Computed values

tetragonal RbGeO (I4/mmm)
functional: WC
electronic DOS in a window of about ±0.2 eV centered on the Fermi energy: 0.187 states/eV per atom

monoclinic Cu₃Ir (C2/m), +2% isotropic strain within the (001) plane
functional: N12
electronic DOS in a window of about ±0.2 eV centered on the Fermi energy: 0.669 states/eV per atom
Fermi-surface average of v_F: 3.791 10⁵ m/s

orthorhombic ordered GaSbSe₁.₅Te₁.₅ (Imm2), in the Sc₂Sb₂Se₃Te₃ lattice
functional: PBEsol
electronic DOS in a window of about ±0.2 eV centered on the Fermi energy: 0.514 states/eV per atom

Lu3PdNi2 (P4/mmm), +1% biaxial strain in the (100) plane
functional: r2SCAN+rVV10
electronic DOS in a window of about ±0.2 eV centered on the Fermi energy: 0.578 states/eV per atom
elastic strain energy: 1.869 meV/atom
mean in-plane normal stress in the tension-positive convention: 1.840 GPa